First-principles data

* CH<sub>3</sub>CH<sub>2</sub>CH<sub>3</sub> on the Hf/N-terminated (100) surface of HfN: detailed balance with unit sticking on optB88-vdW//rev-vdW-DF2 (remark: the same calculation in rev-vdW-DF2 missed its lab check on binding energies; the program warned about an electronic state) log10(k<sub>des</sub>/s⁻¹) at 200 °C 10.9, log10(k<sub>des</sub>/s⁻¹) at 300 °C 11.6, log10(k<sub>des</sub>/s⁻¹) at 400 °C 12.1